Computed values

CuIn3P2S2 [P-4m2], at 300 K by r2SCAN => frequency ω at which the normalized cumulative κL of 100 nm grains reaches 50% 55 cm⁻¹, frequency ω at which the normalized cumulative κL of 100 nm grains reaches 90% 102 cm⁻¹